Calculated properties

Calculations on Na6Cl5I (Cmmm) with DFT (PBEsol) yield a theoretical widest band gap in the vicinity of the Fermi level of 4.482 eV and a theoretical highest occupied to lowest unoccupied eigenvalue gap of 4.482 eV.
Calculations on CoZnO3 (R-3) with DFT (PBE) yield a largest on-site spin moment of 0.667 μ_B.
Calculations on the (010) surface of wolframite-type ScTaO4 (P2/c) (17.0 Å film) with r2SCAN+D3(BJ) yield an ionisation energy of 7.32 eV.
With DFT (PBE), we obtain for a (11-20)-oriented TaW2N3 surface (P-6m2) (slab thickness = 7.3 Å) a work function φ of 4.47 eV.